formula; space group; functional; remark; result
Mn2Rh3Sb (manganese rhodium antimonide); P-3m1; PET-OMat-S (machine-learned potential); -; lowest ω_opt(Γ) (< 0 if imaginary) 117.4 1/cm
U2Rh2Ga intermetallic; P4/mbm; PET-OMat-S (machine-learned potential); -; lowest ω_opt(Γ) (< 0 if imaginary) 59.78 1/cm
VB4 (vanadium boride); Immm; HISS; -; lowest ω_opt(Γ) (< 0 if imaginary) 437.0 1/cm
Ga3In2SbN3As3; P31m; MACE-MPA-0 (machine-learned potential); -; lowest ω_opt(Γ) (< 0 if imaginary) -116.2 1/cm
Hf2NbGeO8; Cmmm; GGA-PBEsol; -; lowest ω_opt(Γ) (< 0 if imaginary) 84.14 1/cm
Hf3RhMn2Al3; P-62m; MACE-MPA-0 (machine-learned potential); doubtful: it relaxed to a cell whose proportions differ from the given one's by over 8%; lowest ω_opt(Γ) (< 0 if imaginary) 74.12 1/cm
Ba2CaTe3 (barium calcium telluride); P-3m1; GGA-PBEsol; -; "lowest ω_opt(Γ) (< 0 if imaginary) 56.90 1/cm; ⟨ε∞⟩ 6.577; long-wavelength refractive index n∞ averaged over polarisation directions 2.565"
Ca2In6Cd intermetallic; P-3m1; MACE-MPA-0 (machine-learned potential); -; lowest ω_opt(Γ) (< 0 if imaginary) 10.80 1/cm